At the r²SCAN level, Au(F) Σ11 (113)/[1$\bar{1}$0] symmetric tilt grain boundary, fcc Au host with F at the boundary (Au substitutional site, 1.4 Å off the boundary plane, 1 solute/0.71 nm²) (remark: this method missed its lab check) shows a dopant or impurity segregation energy, bulk Au substitutional site as zero (negative if trapped) of -0.12 eV.